Simulation summary

| compound | space group | case | method | surface energy σ [J m⁻²] |
|---|---|---|---|---|
| rhombohedral Mg-In compound Mg2In3 | R-3m, No. 166 | (0001) slab, 12.2 Å film | r²SCAN+rVV10 | 0.72 |